Simulation summary

[EAM (force field)] CuPtNi₇ (Fmm2): aggregate shear-wave velocity VS = 2.678 km s⁻¹, Debye temperature (elastic) = 399.5 K
[GGA-PBEsol] Na2LiLu3Rh3Sb3 (Imm2): aggregate shear-wave velocity VS = 2.280 km s⁻¹, Debye temperature (elastic) = 288.6 K
[MACE-MPA-0 (machine-learned potential)] NbZr₅BC₄ (C2/m): aggregate shear-wave velocity VS = 4.564 km s⁻¹, Debye temperature (elastic) = 622.4 K
[PET-MAD-S 1.6 (machine-learned potential)] YLa₅P₂S₄ (P1): aggregate shear-wave velocity VS = 2.902 km s⁻¹, Debye temperature (elastic) = 326.3 K
[MACE-MPA-0 (machine-learned potential)] Al₂CoMnAg₄S₈ (C2): aggregate shear-wave velocity VS = 1.774 km s⁻¹, Debye temperature (elastic) = 215.2 K
[r²SCAN] AlPtW₃Mo₂Ti (P1): aggregate shear-wave velocity VS = 2.848 km s⁻¹, Debye temperature (elastic) = 380.4 K
[r²SCAN] Ga₃AlBa₂Se₈ (Pm): aggregate shear-wave velocity VS = 1.919 km s⁻¹, Debye temperature (elastic) = 205.9 K
[PET-OMat-S (machine-learned potential)] FeRuCoNi (Fmmm): aggregate shear-wave velocity VS = 3.154 km s⁻¹, Debye temperature (elastic) = 457.9 K
[GGA-PBEsol] MgSbSe₂I (C2/m): aggregate shear-wave velocity VS = 1.984 km s⁻¹, Debye temperature (elastic) = 218.8 K
[PET-OMat-S (machine-learned potential)] Ni₃Co₃Cr₂ (Fmmm): aggregate shear-wave velocity VS = 3.591 km s⁻¹, Debye temperature (elastic) = 534.2 K
[PET-OMat-S (machine-learned potential)] Ga₃Ta₄Hf₄Si (P2): aggregate shear-wave velocity VS = 2.568 km s⁻¹, Debye temperature (elastic) = 323.8 K
[SevenNet-l3i5 (machine-learned potential)] La4SeS3O4 (Cm): aggregate shear-wave velocity VS = 2.479 km s⁻¹, Debye temperature (elastic) = 304.6 K
[PET-MAD-S 1.6 (machine-learned potential)] SnPd₄Ag (R3): aggregate shear-wave velocity VS = 1.835 km s⁻¹, Debye temperature (elastic) = 243.4 K
[GGA-PBEsol] MnSr₂O₃F (P4/nmm) (remark: not the ground state): aggregate shear-wave velocity VS = 3.067 km s⁻¹, Debye temperature (elastic) = 428.4 K
[r²SCAN] RbKAuBr4 (Pmmm): aggregate shear-wave velocity VS = 1.278 km s⁻¹, Debye temperature (elastic) = 128.1 K
[GGA-PBEsol] Y₄N₂STe₂ (C2/m): aggregate shear-wave velocity VS = 2.507 km s⁻¹, Debye temperature (elastic) = 291.0 K
[SevenNet-0 (machine-learned potential)] In₄Ba₄As₃P (Pm): aggregate shear-wave velocity VS = 1.478 km s⁻¹, Debye temperature (elastic) = 153.9 K
[GGA-PBEsol] Cd₄Ca₃ (Immm): aggregate shear-wave velocity VS = 1.821 km s⁻¹, Debye temperature (elastic) = 201.9 K
[PET-OMAD-S (machine-learned potential)] Ti5NbTa2C6 (Amm2): aggregate shear-wave velocity VS = 4.051 km s⁻¹, Debye temperature (elastic) = 592.8 K
[PET-MAD-S 1.6 (machine-learned potential)] Si₃CN₄ (Pm): aggregate shear-wave velocity VS = 5.931 km s⁻¹, Debye temperature (elastic) = 887.9 K
[GGA-PBEsol] VScO₃ (R-3): aggregate shear-wave velocity VS = 3.548 km s⁻¹, Debye temperature (elastic) = 541.7 K
[SevenNet-l3i5 (machine-learned potential)] In₈Pt₄Sr₃Ba (Cm): aggregate shear-wave velocity VS = 1.252 km s⁻¹, Debye temperature (elastic) = 142.1 K
[GGA-PBEsol] TiSb₂P₂ (Amm2): aggregate shear-wave velocity VS = 2.545 km s⁻¹, Debye temperature (elastic) = 307.3 K
[MACE-MPA-0 (machine-learned potential)] Pb3GeO8 (P2): aggregate shear-wave velocity VS = 2.396 km s⁻¹, Debye temperature (elastic) = 339.3 K
[PET-OMat-S (machine-learned potential)] Al₆Ir₅CoTa₄ (I-42m): aggregate shear-wave velocity VS = 2.148 km s⁻¹, Debye temperature (elastic) = 290.5 K
[SevenNet-l3i5 (machine-learned potential)] Ni₃CoPd₂Ir₂Si₄ (Fmm2): aggregate shear-wave velocity VS = 2.375 km s⁻¹, Debye temperature (elastic) = 342.9 K
[EAM (force field)] Ni₃Pt₅CoFe (Cm): aggregate shear-wave velocity VS = 1.856 km s⁻¹, Debye temperature (elastic) = 267.3 K
[GGA-PBEsol] HgZnGe₂P₂As₂ (P1): aggregate shear-wave velocity VS = 2.575 km s⁻¹, Debye temperature (elastic) = 303.0 K
[r²SCAN] Zn₂K₂Rb₂SiGe (Amm2): aggregate shear-wave velocity VS = 1.629 km s⁻¹, Debye temperature (elastic) = 169.9 K
[SevenNet-0 (machine-learned potential)] NbTaTi₄Cr₂N₈ (C2/m): aggregate shear-wave velocity VS = 3.427 km s⁻¹, Debye temperature (elastic) = 536.2 K
[SevenNet-0 (machine-learned potential)] Co11NiZn4C2 (I4mm): aggregate shear-wave velocity VS = 2.692 km s⁻¹, Debye temperature (elastic) = 405.4 K
[PET-OMAD-S (machine-learned potential)] CdZn₃Ca₄Ba₄ (Cm): aggregate shear-wave velocity VS = 1.592 km s⁻¹, Debye temperature (elastic) = 157.4 K